Computed values

Task: estimate the r2SCAN0 result for CdHg2Te3 [No. 36].
Answer: alloy formation enthalpy from the P63mc parent compounds CdTe and HgTe -1.355 meV/atom